When an O atom (bonded to 2 In, 1 Ga and 1 Zn; to 1 In, 1 Ga and 1 Zn without the defect; 3.87 Å from the defect) at an O vacancy holding one H (charge -1; as H on metal; the missing O was bonded to 2 In and 2 Zn; nearest metals Zn at 1.6 Å, Zn at 2.2 Å, In at 2.3 Å, In at 2.6 Å and Zn at 3.1 Å) in a-InGaZnO4 is calculated with HSE06 on r2SCAN geometries (remark: such values missed their lab check; a learned potential made the glass; it may ionize in a larger cell; metals trap two of the electrons, and in HSE06 such forms are almost never as stable as charge +1; includes a lasting rearrangement of the glass), the ¹⁷O quadrupole coupling constant (C_Q) is 3.91 MHz.